{"formula": "SSe3Sr4", "sg": "R-3m, #166", "xc": "DFT (r2SCAN)", "static k value": 10.5}
{"formula": "CdHg3Se4", "sg": "Cm, #8", "xc": "hybrid DFT (HSE06)", "computed bandgap energy [eV]": 0.24}